At the r2SCAN level, Y<sub>4</sub>NiIr<sub>2</sub> (R-3m, No. 166) shows a nearest-neighbour bond length d(Y–Ir) of 2.92 Å and a nearest-neighbour bond length d(Y–Ni) of 2.94 Å.
At the r2SCAN level, Ba<sub>7</sub>Ge<sub>3</sub>N<sub>2</sub> (Cmmm, No. 65) shows a nearest-neighbour bond length d(Ba–N) of 2.51 Å, a shortest Ge–Ge distance of 3.11 Å and a nearest-neighbour bond length d(Ba–Ge) of 3.45 Å.
According to r²SCAN+rVV10, Rb2NaMgBr5 (Cmc21) has a nearest-neighbour bond length d(Mg–Br) of 2.65 Å, a nearest-neighbour bond length d(Na–Br) of 2.70 Å and a nearest-neighbour bond length d(Rb–Br) of 3.28 Å.
At the r2SCAN level, Pt5ZnGa2 (Cmmm) shows a nearest-neighbour bond length d(Pt–Zn) of 2.56 Å and a nearest-neighbour bond length d(Pt–Ga) of 2.67 Å.